Simulation summary

crystal & space group & theory & mean layer spacing [angstrom] \\
\hline
monoclinic MoWS₂Se₂ & Pm, monoclinic & r2SCAN+D3(BJ) & 6.331 \\
monoclinic Mo₂S₃Te & Cm, monoclinic & r2SCAN+D3(BJ) & 6.533 \\
monoclinic As₂O₃ (arsenic trioxide) & P2₁/c, monoclinic & PBE+D3(BJ) & 4.413 \\
monoclinic ZrHfS₂Te₂ & Pm, monoclinic & PBE+D3(BJ) & 6.215 \\
monoclinic Sn₂NbS₄Se₂ & Cm, monoclinic & PBE+D3(BJ) & 5.804 \\
monoclinic WNbSe₄ & Cm, monoclinic & PBE+D3(BJ) & 6.216 \\
monoclinic PtSnS₂Se₂ & Pm, monoclinic & PBE+D3(BJ) & 5.350 \\
monoclinic Pt₂HfSSe₅ & Cm, monoclinic & PBE+D3(BJ) & 5.630 \\
Y2Bi2Se3Te3 & Cm & PBE+D3(BJ) & 9.910 \\
Bi2TeSe2 & C2/m & PBE+D3(BJ) & 9.738 \\
NbMoReS6 & Cm & r2SCAN+D3(BJ) & 6.164 \\
monoclinic PdPtSe₂S₂ & Pc, monoclinic & rev-vdW-DF2 & 3.900 \\
monoclinic PdTa₂S₆ & C2/m, monoclinic & PBE+D3(BJ) & 5.687 \\
molybdenum trioxide-II & - & rev-vdW-DF2 & 7.060 \\
monoclinic ZnPS₃ & C2/m, monoclinic & r2SCAN+D3(BJ) & 6.423 \\
CrAsSe4 & P2/m & rev-vdW-DF2 & 5.486 \\
HfZrSe2Te2 & Pm & PBE+D3(BJ) & 6.359 \\
Pb3SnO4 & Pm & PBE+D3(BJ) & 5.805 \\
InGaSSe & Cm & r2SCAN+D3(BJ) & 8.150 \\
monoclinic GeSb₂Se₂Te₂ & Cm, monoclinic & rVV10 & 13.61 \\
monoclinic BiSn₂Sb₃Te₈ & Pm, monoclinic & rev-vdW-DF2 & 13.88 \\
TiSnSe4 & C2/m & PBE+D3(BJ) & 5.789 \\
monoclinic ZrSe₃ (zirconium triselenide) & P2₁/m, monoclinic & PBE+D3(BJ) & 9.265 \\
monoclinic BiPTa₂O₄S₄ & Cm, monoclinic & PBE+D3(BJ) & 5.101 \\